DFT results

crystal  symmetry  functional  result
La3GaP  C2/m  r²SCAN+rVV10  mean Bader charge on lanthanum atoms 1.12 e; mean Bader charge on gallium atoms -1.51 e; mean Bader charge on phosphorus atoms -1.85 e
HfPd$_{14}$Cu  P4/mmm, #123  r2SCAN meta-GGA  mean Bader charge on hafnium atoms 1.87 e; mean Bader charge on palladium atoms -0.16 e; mean Bader charge on copper atoms 0.32 e
Na$_{2}$CdSnS$_{4}$  I-4, #82  r²SCAN+rVV10  mean Bader charge on sodium atoms 0.86 e; mean Bader charge on cadmium atoms 0.93 e; mean Bader charge on tin atoms 1.62 e; mean Bader charge on sulfur atoms -1.07 e
Gd3Mg2Sb3O14  R-3m  r2SCAN meta-GGA  mean Bader charge on gadolinium atoms 2.21 e; mean Bader charge on magnesium atoms 1.77 e; mean Bader charge on antimony atoms 3.10 e; mean Bader charge on oxygen atoms -1.39 e
Hf$_{2}$Mn$_{2}$Ga  P4/mbm, #127  r2SCAN meta-GGA  mean Bader charge on hafnium atoms 1.19 e; mean Bader charge on manganese atoms -0.81 e; mean Bader charge on gallium atoms -0.76 e
CsK$_{2}$F$_{3}$  P-3m1, #164  r2SCAN meta-GGA  mean Bader charge on cesium atoms 0.88 e; mean Bader charge on potassium atoms 0.88 e; mean Bader charge on fluorine atoms -0.88 e
WMo14Al  P4/mmm  r2SCAN meta-GGA  mean Bader charge on tungsten atoms -0.17 e; mean Bader charge on molybdenum atoms -0.06 e; mean Bader charge on aluminum atoms 1.02 e
Ti$_{4}$C$_{2}$As  Cmcm, #63  r2SCAN meta-GGA  mean Bader charge on titanium atoms 1.44 e; mean Bader charge on carbon atoms -2.07 e; mean Bader charge on arsenic atoms -1.65 e
ReMnIr$_{6}$  P4/mmm, #123  r2SCAN meta-GGA  mean Bader charge on rhenium atoms 0.86 e; mean Bader charge on manganese atoms 1.02 e; mean Bader charge on iridium atoms -0.31 e
Na6Au2O  Fm-3m  r2SCAN meta-GGA  mean Bader charge on sodium atoms 0.78 e; mean Bader charge on gold atoms -1.35 e; mean Bader charge on oxygen atoms -1.56 e
K$_{2}$ZnH$_{4}$  Pnma, #62  r2SCAN meta-GGA  mean Bader charge on potassium atoms 0.82 e; mean Bader charge on zinc atoms 0.58 e; mean Bader charge on hydrogen atoms -0.55 e
Nb(PF$_{6}$)F$_{4}$  P-1, #2  r²SCAN+rVV10  mean Bader charge on niobium atoms 3.11 e; mean Bader charge on phosphorus atoms 3.99 e; mean Bader charge on fluorine atoms -0.71 e
MgAu$_{5}$  P-62m, #189  r2SCAN meta-GGA  mean Bader charge on magnesium atoms 1.65 e; mean Bader charge on gold atoms -0.33 e
NiGa$_{2}$Se$_{4}$  P-3m1, #164  r²SCAN+rVV10  mean Bader charge on nickel atoms 0.71 e; mean Bader charge on gallium atoms 1.04 e; mean Bader charge on selenium atoms -0.70 e
Y$_{2}$Mn$_{5}$Co$_{12}$  R-3m, #166  r2SCAN meta-GGA  mean Bader charge on yttrium atoms 1.71 e; mean Bader charge on manganese atoms 0.26 e; mean Bader charge on cobalt atoms -0.39 e
La2YAl3  Cmmm  r2SCAN meta-GGA  mean Bader charge on lanthanum atoms 1.06 e; mean Bader charge on yttrium atoms 1.40 e; mean Bader charge on aluminum atoms -1.17 e
RbKCdPb  Ama2, #40  r2SCAN meta-GGA  mean Bader charge on rubidium atoms 0.69 e; mean Bader charge on potassium atoms 0.73 e; mean Bader charge on cadmium atoms -0.28 e; mean Bader charge on lead atoms -1.14 e
NiHfCl$_{6}$  P-31c, #163  r²SCAN+U+rVV10  mean Bader charge on nickel atoms 1.18 e; mean Bader charge on hafnium atoms 2.50 e; mean Bader charge on chlorine atoms -0.61 e
C$_{10}$H$_{10}$Cl$_{6}$N$_{2}$O$_{2}$U  P-1, #2  r²SCAN+rVV10  mean Bader charge on nitrogen atoms -1.34 e; mean Bader charge on hydrogen atoms 0.23 e; mean Bader charge on uranium atoms 2.88 e; mean Bader charge on carbon atoms 0.25 e; mean Bader charge on oxygen atoms -0.93 e; mean Bader charge on chlorine atoms -0.51 e
CeZn$_{2}$Al$_{2}$  I4/mmm, #139  r2SCAN meta-GGA  mean Bader charge on cerium atoms 1.40 e; mean Bader charge on zinc atoms -1.36 e; mean Bader charge on aluminum atoms 0.66 e
C23H14Br2O  P-1  r²SCAN+rVV10  mean Bader charge on carbon atoms 0.02 e; mean Bader charge on hydrogen atoms 0.07 e; mean Bader charge on oxygen atoms -1.17 e; mean Bader charge on bromine atoms -0.09 e
BaY$_{2}$S$_{4}$  Cmcm, #63  r²SCAN+rVV10  mean Bader charge on barium atoms 1.48 e; mean Bader charge on yttrium atoms 2.03 e; mean Bader charge on sulfur atoms -1.39 e
Ni$_{2}$Au$_{2}$In  Imma, #74  r2SCAN meta-GGA  mean Bader charge on nickel atoms 0.08 e; mean Bader charge on gold atoms -0.44 e; mean Bader charge on indium atoms 0.72 e
Rb₂NaSbCl₆  Fm-3m, no. 225  r²SCAN+rVV10  mean Bader charge on rubidium atoms 0.90 e; mean Bader charge on sodium atoms 0.87 e; mean Bader charge on antimony atoms 1.73 e; mean Bader charge on chlorine atoms -0.73 e